- Zr(OH)2F2·5H2O [P2/c]: r2SCAN+rVV10 min. optical phonon freq. -101 cm⁻¹, highest zone-centre phonon wavenumber with the longitudinal-optical (LO) correction 3748 cm⁻¹
- LuZrO3Cl [P4/nmm]: r2SCAN, of the electrons alone, at long wavelengths birefringence 0.113, refr. index 2.100